Computed values

Calculations on RhSn12Ge2AsO32 (Fmmm) with HSE06 hybrid DFT yield a volume of 11.4 Å³ per atom. With r2SCAN+rVV10, we obtain for BaScPt<sub>3</sub> (P-3m1, trigonal) a volume of 21.1 Å³ per atom. Calculations on FeNi8Ga3 (P4/mmm) with r2SCAN meta-GGA yield a net magnetic moment of 0.42 μB per atom. With HSE06 hybrid DFT, we obtain for Ba<sub>2</sub>AgO<sub>3</sub> (Pbcm, orthorhombic) a theoretical band gap of 1.98 eV. With r2SCAN meta-GGA, we obtain for NaCa<sub>3</sub>Dy<sub>2</sub>Ru<sub>6</sub>Si<sub>6</sub> (P4mm, tetragonal) a density of 5.58 g/cm³, an energy above competing phases of 18 meV/atom and a states at Fermi level of 0.46 per eV per atom. With HSEsol, we obtain for Cd<sub>12</sub>Zn<sub>3</sub>InNTe<sub>15</sub> (R3m, rhombohedral) a formation energy of -0.46 eV per atom. Calculations on TiCr<sub>2</sub>B<sub>4</sub> (Immm, orthorhombic) with r2SCAN meta-GGA yield a formation energy of -0.67 eV per atom. With r2SCAN+rVV10, we obtain for CsTi<sub>18</sub>Ru<sub>2</sub>Bi<sub>8</sub>O (P-3m1, trigonal) a density of 7.60 g/cm³, an energy above competing phases of 118 meV/atom, a cohesive energy of 4.61 eV/atom and a states at Fermi level of 0.76 per eV per atom. With r2SCAN meta-GGA, we obtain for Na<sub>2</sub>MoO<sub>4</sub> (Pnma, orthorhombic) a density of 3.21 g/cm³, an energy above competing phases of 31 meV/atom and a cohesive energy of 4.94 eV/atom. In experiments on Na2MoO4 (Fd-3m), the density is 3.5 g/cm³. Calculations on AgScW<sub>2</sub>O<sub>8</sub> (C2/c, monoclinic) with r2SCAN meta-GGA yield a formation energy of -2.41 eV per atom. With r2SCAN+U, we obtain for Ni<sub>5</sub>MnO<sub>6</sub> (C2/m, monoclinic) a volume of 9.4 Å³ per atom. Calculations on the (0001) surface of Ba<sub>6</sub>Cd<sub>2</sub>As<sub>2</sub>S<sub>5</sub> (R-3m, rhombohedral) with r2SCAN+rVV10 yield a surface energy of 0.67 J/m². Calculations on Rb<sub>2</sub>PbW<sub>3</sub>O<sub>12</sub> (R32, rhombohedral) with HSE06 hybrid DFT yield a theoretical least direct gap of 4.05 eV. Calculations on CsSc<sub>3</sub>Zr<sub>2</sub>N<sub>6</sub> (P-3m1, trigonal) with DFT (PBEsol) yield a density of 5.64 g/cm³ and an energy above competing phases of 62 meV/atom. With r2SCAN meta-GGA, we obtain for Sc3Bi2N2 (R-3m) a formation energy of -1.40 eV per atom. Calculations on PbTiI6 (P-31c) with r2SCAN+rVV10 yield a net magnetic moment of 0.00 μB per atom. Calculations on Co<sub>5</sub>Ga<sub>4</sub>Sb<sub>2</sub> (C2/m, monoclinic) with r2SCAN meta-GGA yield a volume of 15.0 Å³ per atom. With HSE06 hybrid DFT, we obtain for Ba<sub>3</sub>Al<sub>2</sub>As<sub>4</sub> (C2/c, monoclinic) a theoretical least direct gap of 1.62 eV and a theoretical band gap with spin-orbit coupling of 1.59 eV. Calculations on Rb<sub>3</sub>TlCu<sub>2</sub>Nb<sub>2</sub>O<sub>2</sub>Te<sub>6</sub> (P-1, triclinic) with HSE06 hybrid DFT yield a theoretical band gap of 1.95 eV. Calculations on Be<sub>2</sub>Si<sub>2</sub>C<sub>3</sub> (P-4m2, tetragonal) with DD-r2SCANH yield a theoretical band gap of 1.44 eV. Calculations on Ag<sub>2</sub>CuAsS<sub>4</sub> (Pmn2<sub>1</sub>, orthorhombic) with r2SCAN meta-GGA yield a shear modulus of 19 GPa and a Young's modulus of 53 GPa. With r2SCAN meta-GGA, we obtain for Y3Ni2RhSb3 (Imm2) a net magnetic moment of 0.00 μB per atom. With r2SCAN, against HSE06's band edges, we obtain for Sb on Te's site in Zn2Al2Te5 (P21) a defect's acceptor level, above the valence-band top of 1.09 eV, a defect's deepest level, from the nearer band edge of 1.09 eV, a peak of the defect's emission of 1.07 eV and a defect's classical barrier to capture of 0.87 eV. Calculations on Ta<sub>2</sub>ReOs<sub>4</sub>GeB<sub>2</sub> (P4/mbm, tetragonal) with r2SCAN meta-GGA yield a volume of 13.1 Å³ per atom. Calculations on TaCo2Ru (P4/mmm) with r2SCAN meta-GGA yield a largest atomic moment of 1.43 μB, a magnetisation of 0.00 T, a size of the spin polarisation at Fermi level of 0.00 % and a lead of parallel spins over the best other order of -63 meV per magnetic atom. With r2SCAN meta-GGA, we obtain for Sr<sub>2</sub>CeO<sub>4</sub> (Pbam, orthorhombic) a volume of 16.3 Å³ per atom. Calculations on KTi12Ga3C6O6 (P-62m, No. 189) with r2SCAN meta-GGA yield a mean surface energy of the equilibrium shape of 0.68 J/m², a share of the equilibrium shape on its main form of face of 65 %, a flatness of the equilibrium shape of 3.57, an elongation of the equilibrium shape of 1, a sphericity of the equilibrium shape of 0.69 and a formation energy of a 5 nm particle of -1.556 eV per atom. With r2SCAN meta-GGA, we obtain for K<sub>4</sub>Ba<sub>10</sub>CuNb<sub>15</sub>O<sub>50</sub> (P2/m, monoclinic) a density of 5.15 g/cm³, an energy above competing phases of 27 meV/atom and a cohesive energy of 6.33 eV/atom. Calculations on NaCa2YTe4 (P2/m) with r2SCAN+rVV10 yield a bulk modulus of 41 GPa. With DD-r2SCANH with spin-orbit coupling, we obtain for PbHfO<sub>3</sub> (Pbam, orthorhombic) an excess of the least direct gap over the band gap by DD-r2SCANH of 0.00 eV. With r2SCAN meta-GGA, we obtain for CrV3O9 (C2/c) a shear modulus of 31 GPa and a Young's modulus of 76 GPa. Calculations on Y<sub>2</sub>Se<sub>2</sub>S (Pnma, orthorhombic) with HSE06 hybrid DFT yield a theoretical band gap of 1.20 eV.